First-principles data

[r²SCAN+rVV10] CuCl2(001), top Cu atom (originally bonded to 4 Cl) carrying 1 CNCH3, 1.67 nm² cell (remark: a lower magnetic state may exist; a structure isn't fully relaxed; another spin state is close in energy; includes a change of distant moments; its electronic state is in doubt): atomic charge of Cu from Bader analysis = 0.96 e, total ligand charge from Bader analysis = 0.17 e, outward shift of the Cu atom = 2.08 angstrom, shortest bond length between the Cu atom and the surface = 2.21 angstrom, number of unbroken bonds between the Cu atom and the surface = 3